{"compound": "YNbSi", "space_group": "P4/nmm", "system": "(100) slab, 9.9 Å film", "method": "LDA", "remark": "doubtful: it includes the strain energy of another functional's geometry", "surface energy [J/m²]": 2.12}
{"compound": "LiLa2O3H", "space_group": "Immm", "system": "(010) slab, 5.6 Å film", "method": "PBEsol", "surface energy [J/m²]": 1.17}